Calculated properties

With DD-r²SCAN, we obtain for the Si_Al–Mg_Al complex in rhombohedral perovskite lanthanum aluminate (global-minimum configuration found for each charge state) (remark: rough, as the host's stress is far from linear; not checked against measurements) a linear pressure coefficient of ε(+1/0) − E_VBM of -5 meV/GPa and a rate of change with pressure of E_C − E_T for the (+1/0) level of -3 meV/GPa.